Computed values

CsTlUCl6 (P-31c) / r2SCAN+U shifted to the HSE06 gap / n(0): 1.71 / electronic dielectric constant: 2.92 / refractive index at 589 nm: 1.74 / birefringence Δn at long wavelengths: 0.041 / birefringence at 589 nm: 0.045 / Abbe number: 30
C12H10Br4Hg2N4 (P-1) / r2SCAN+rVV10 shifted to the HSE06 gap / n(0): 2.01 / electronic dielectric constant: 4.06 / refractive index at 589 nm: 2.15 / birefringence Δn at long wavelengths: 0.512 / birefringence at 589 nm: 0.672 / Abbe number: 8.1
RbCaSb (P4/nmm) / r2SCAN+rVV10 shifted to the HSE06 gap / n(0): 2.44 / electronic dielectric constant: 5.96 / refractive index at 589 nm: 2.88 / birefringence Δn at long wavelengths: 0.014 / birefringence at 589 nm: 0.031 / threshold energy for direct absorption of 1 per micrometer: 2.39 eV
K2TlInCl4 (P2/m) / r2SCAN+rVV10 shifted to the HSE06 gap / n(0): 1.84 / electronic dielectric constant: 3.39 / refractive index at 589 nm: 1.90 / birefringence Δn at long wavelengths: 0.009 / birefringence at 589 nm: 0.008 / Abbe number: 20
BaLaMnSnO6 (Cm) / r2SCAN+U shifted to the HSE06 gap / n(0): 2.14 / electronic dielectric constant: 4.59 / refractive index at 589 nm: 2.26 / birefringence Δn at long wavelengths: 0.108 / birefringence at 589 nm: 0.117 / threshold energy for direct absorption of 1 per micrometer: 2.69 eV
ZnGeP (C2/m) / r2SCAN shifted to the HSE06 gap / n(0): 3.80 / electronic dielectric constant: 14.5 / refractive index at 589 nm: 4.21 / birefringence Δn at long wavelengths: 0.238 / birefringence at 589 nm: 1.109 / threshold energy for direct absorption of 1 per micrometer: 0.90 eV
CsK2LiH4 (Cmcm) / r2SCAN shifted to the HSE06 gap / n(0): 1.63 / electronic dielectric constant: 2.67 / refractive index at 589 nm: 1.68 / birefringence Δn at long wavelengths: 0.016 / birefringence at 589 nm: 0.018 / Abbe number: 19
La3ScSe6 (Cmc21) / r2SCAN+rVV10 shifted to the HSE06 gap / n(0): 2.53 / electronic dielectric constant: 6.38 / refractive index at 589 nm: 2.74 / birefringence Δn at long wavelengths: 0.057 / birefringence at 589 nm: 0.077 / Abbe number: 8.1